First-principles data

[DFT-HSE06] MgIn2Se4 (P-42m): theoretical widest gap in the density of states around E_F = 2.027 eV, theoretical HOMO-LUMO gap = 2.027 eV
[DFT-r2SCAN] Ti3MoGa2 (No. 123), (110) face, 4.5 Å film: work function φ = 4.66 eV
[PET-OMAD-S (machine-learned potential)] Hf3Ti9Ga4N2 (No. 69): formation energy = -0.71 eV/atom
[DFT-PBEsol] BaMg2Sb2 (No. 15), neutral magnesium on the antimony site (Mg_{Sb}), 40-atom cell (remark: doubtful): total spin moment per cell = 0.333 μ_B, maximum site-projected spin moment = 0.031 μ_B
[DFT-PBEsol] Hf6C3N2O (C2/m): bulk elastic modulus = 254 GPa
[r2SCAN+D3(BJ)] SnGeS2Se2 (No. 16): average nearest-neighbor distance around Ge (CN = 4) = 2.304 Å
[SOGGA] RhAsS (No. 31) (remark: doubtful: the gap is so narrow that the bands may be crossed or inverted): theoretical minimum direct band gap = 0.940 eV
[SG4] Ba2LaNbO6 (No. 12), niobium-site silver (Ag_{Nb}), 1 in 4: theoretical widest gap in the density of states around E_F = 1.572 eV, theoretical HOMO-LUMO gap = 0.694 eV
[DFT-r2SCAN] Fr2BiF6, (10-11) slab, about 8 Å thick (on the ordered crystal's own axes), with Cl for the outermost F: density of states within about 0.2 eV of the Fermi energy = 0.244 states/eV per atom
[r2SCAN+rVV10] RbCl2F (No. 123), neutral lithium in an interstitial position (Li_{i}), 32-atom cell, from the pure elements (remark: doubtful: it includes the strain energy of another functional's geometry): formation energy E_f = -3.04 eV
[DFT-r2SCAN] TiV3C2P2 (No. 156), (11-20) face, 6.1 Å film: density of states within about 0.2 eV of the Fermi energy = 0.634 states/eV per atom
[DFT-HSE06] Np2AsP (P4/mmm) (remark: doubtful: it includes the strain energy of another functional's geometry): ΔH_mix relative to NpAs (Pm-3m) and NpP (Pm-3m) = 13.96 meV/atom
[r2SCAN+SOC] SrCaPd2Ga4Si2 (No. 5): density of states within about 0.4 eV of the Fermi energy = 0.299 states/eV per atom, ΔH_mix relative to CaPdGa2Si (Imm2) and SrPdGa2Si (Imm2) = 3.930 meV/atom
[r2SCAN+SOC] Hf2Zr2MoWIr2 (P-4m2): density of states within about 0.4 eV of the Fermi energy = 0.749 states/eV per atom, ΔH_mix relative to HfZrMoIr (F-43m) and HfZrWIr (F-43m) = 0.679 meV/atom
[MACE-MPA-0+D3(BJ) (machine-learned potential)] Rb2NaMnH6 (No. 164): polycrystalline shear modulus in the Voigt-Reuss-Hill approximation = 9.34 GPa, Hill-averaged Young's modulus = 23.91 GPa, elastic tensor component C11 = 35.28 GPa, elastic tensor component C12 = 12.53 GPa, elastic tensor component C13 = 1.20 GPa, elastic tensor component C33 = 64.57 GPa
[DFT-r2SCAN] Y6PdBi2 (No. 189): cell length a = 8.454 Å, c = 4.157 Å, ρ = 6.826 g/cm^3, mean nearest-neighbour distance = 3.132 Å, smallest interatomic separation = 2.920 Å